DFT results

| Formula | Space group | Case | experiment | Functional | Remark | Result |
|---|---|---|---|---|---|---|
| Cr2ZrS4 | C2/m | spins alternating (001) planes | - | DFT (r2SCAN) | - | largest spin moment on one atom 3.273 μB; energy relative to the ferromagnetic start 47.83 meV per Cr atom |
| LaMnSbO6 | P312 | -1% biaxial strain in the (0001) plane | - | rVV10+U | - | largest spin moment on one atom 2.895 μB; energy relative to the unstrained cell 2.228 meV/atom; mean in-plane stress, positive in tension -2.619 GPa |
| Mn2Mo3Pt2Ni3 | P4/mmm | -1% biaxial strain in the (110) plane | - | DFT-PBEsol | doubtful: a reported test of magnetic order or of stability may not show what is said of it | largest spin moment on one atom 3.276 μB |
| Gd2AuAs3 | Pnma | - | - | PBE+U | - | largest spin moment on one atom 6.910 μB |
| GdSH | P4/nmm | - | - | DFT (LDA) | - | largest spin moment on one atom 6.898 μB |
| MnPdSeS3 | Cm | - | - | rev-vdW-DF2 | - | largest spin moment on one atom 2.627 μB |
| CsK2RhO2 | I4/mmm | +3% biaxial strain in the (001) plane | - | mBJ | - | largest spin moment on one atom 1.436 μB |
| ScMnAsO | P4/nmm | spins up-up-down-down | - | HSE03 | - | largest spin moment on one atom 3.747 μB |
| Cu2CoCl4 | I-42m | - | - | r2SCAN+rVV10 | - | largest spin moment on one atom 2.505 μB |
| GdCuF6 | R-3m | on the lattice of LaCuF6 | - | PBEsol+SOC | - | largest spin moment on one atom 6.769 μB; largest orbital moment on one atom, in size 0.088 μB |
| ilmenite NiTiO3 | R-3 | - | ordered moment = 2.2 μB (trigonal, for Ni, 4.2 K) | hybrid DFT (HSE06) | - | largest spin moment on one atom 1.720 μB |
| SrFeBi2O6 | R3 | +3% uniaxial strain along [0001] | - | hybrid DFT (HSE06) | - | largest spin moment on one atom 4.183 μB |